DFT results

Compound  Symmetry  Case  Functional  Remark  Result
IrRhCo$_2$  P2/m, #10  -  r2SCAN  -  density of states within about 0.2 eV of the Fermi level 0.959 states/eV per atom; spin polarisation near the Fermi level -52.09 %; largest spin moment on one atom 2.143 μB
NbTeF$_2$  P4/mmm, #123  +3.6% biaxial strain in the (001) plane, other dimensions held  r2SCAN  -  density of states within about 0.2 eV of the Fermi level 0.691 states/eV per atom; mean Fermi velocity 3.964 10⁵ m/s; energy relative to the unstrained cell 36.38 meV/atom; mean in-plane stress, positive in tension 6.832 GPa
Au2GaAl3  Pmmm  -  PBE+D3(BJ)  -  density of states within about 0.2 eV of the Fermi level 0.366 states/eV per atom
TaWS$_4$  P-6m2, #187  +1.6% uniaxial strain along [11-20], other dimensions held  PBE+D3(BJ)  -  density of states within about 0.2 eV of the Fermi level 0.391 states/eV per atom; energy relative to the unstrained cell 2.975 meV/atom; uniaxial stress, positive in tension 3.445 GPa
LuRu$_3$B$_2$  P6/mmm, #191  +3% biaxial strain in the (0001) plane  r2SCAN  -  density of states within about 0.2 eV of the Fermi level 0.647 states/eV per atom; energy relative to the unstrained cell 31.59 meV/atom; mean in-plane stress, positive in tension 12.73 GPa
CdGeAs$_4$P$_2$  P-6m2, #187  -  r²SCAN+rVV10  -  density of states within about 0.2 eV of the Fermi level 0.381 states/eV per atom
Ge$_3$Sn$_2$C$_3$  P3m1, #156  +3.6% uniaxial strain along [0001], other dimensions held  rev-vdW-DF2  -  density of states within about 0.2 eV of the Fermi level 0.324 states/eV per atom; energy relative to the unstrained cell 5.194 meV/atom; uniaxial stress, positive in tension 2.540 GPa
Sn$_2$CdSeTe$_2$  P3m1, #156  -  PBEsol  doubtful  density of states within about 0.2 eV of the Fermi level 0.090 states/eV per atom